Q: What does HSE06 give for RbLiZrF₆ (space group #149) (remark: doubtful)?
A: The electron effective mass is 5.56 m_e.

Q: What does PBEsol give for CdZn7S6Se2 (space group P3m1)?
A: The electron effective mass is 0.15 m_e.